With DFT-LDA, we obtain for Cs2NaZnF6 (space group Fm-3m) (at 16 GPa) (remark: doubtful: the average over energy may be far from the value at the Fermi level itself, and can even change the other way) a density of states within about 0.2 eV of the Fermi energy of 1.158 states/eV per atom.
Calculations on VRh₃ (space group P6₃/mmc) with MS-B86bl yield a density of states within about 0.2 eV of the Fermi energy of 0.550 states/eV per atom.
With optPBE-vdW, we obtain for HfZrTiTe6 (space group P3m1) a density of states within about 0.2 eV of the Fermi energy of 0.395 states/eV per atom.
Calculations on CoAgTe₄ (space group P2/m) (at 0.5 GPa) with BLYP yield a density of states within about 0.2 eV of the Fermi energy of 0.469 states/eV per atom.
Calculations on ZrTi₂S₂Se₄ (space group C2/m) with BEEF-vdW yield a density of states within about 0.2 eV of the Fermi energy of 0.160 states/eV per atom.
Calculations on Mn₅SbTe₂ (space group I4/mmm) with HSE06 hybrid DFT yield a density of states within about 0.2 eV of the Fermi energy of 0.452 states/eV per atom, a spin polarization around the Fermi energy of -27.57 % and a largest local magnetic moment (spin contribution) of 3.955 μB.
With DFT-LDA, we obtain for Pb₂Si₃Ge₅ (space group R3m) a density of states within about 0.2 eV of the Fermi energy of 0.141 states/eV per atom.
With DFT (PBEsol), we obtain for ZrRuSn (space group P6̄2m) a density of states within about 0.2 eV of the Fermi energy of 0.591 states/eV per atom, an isotropic shear modulus μ (Hill approximation) of 45.47 GPa, a VRH Young's modulus of 125.0 GPa, a C11 of 230.6 GPa, a C12 of 189.3 GPa and a C13 of 118.8 GPa.
With HSE06 hybrid DFT, we obtain for YPdP (space group P6₃/mmc) (+2% biaxial strain in the (0001) plane) (remark: doubtful: the k-mesh, or the interpolation on it, may be too coarse) a density of states within about 0.2 eV of the Fermi energy of 0.260 states/eV per atom.
With HSE06 hybrid DFT, we obtain for NbSi (space group P2₁3) a density of states within about 0.2 eV of the Fermi energy of 0.303 states/eV per atom.
With r2SCAN meta-GGA, we obtain for LaPt₄Zn₂ (space group I4/mmm) a density of states within about 0.2 eV of the Fermi energy of 0.450 states/eV per atom.
Calculations on Cu₂InSb₂ (space group P3̄m1) (on the lattice of Zn2InSb2) with WC yield a density of states within about 0.2 eV of the Fermi energy of 0.480 states/eV per atom.
With DFT-LDA, we obtain for Ta₃Mo (space group Immm) (on the lattice of Zr3Mo) a density of states within about 0.2 eV of the Fermi energy of 1.106 states/eV per atom and an avg. Fermi velocity v_F of 3.791 10⁵ m/s.
With DFT-LDA, we obtain for CoPt₂Ni (space group P2/m) (-1.2% biaxial strain in the (001) plane) a density of states within about 0.2 eV of the Fermi energy of 1.301 states/eV per atom, an avg. Fermi velocity v_F of 2.945 10⁵ m/s, a spin polarization around the Fermi energy of -59.83 %, a largest local magnetic moment (spin contribution) of 1.766 μB, a ΔE vs. the undeformed cell of 6.468 meV atom⁻¹ and an average in-plane stress (tensile positive) of -6.672 GPa.
With WC+SOC, we obtain for Ba4MgCd (space group P4/mmm) a density of states within about 0.2 eV of the Fermi energy of 1.068 states/eV per atom.
Calculations on W₂NbB₂ (space group P4/mbm) with LAK yield a density of states within about 0.2 eV of the Fermi energy of 0.455 states/eV per atom.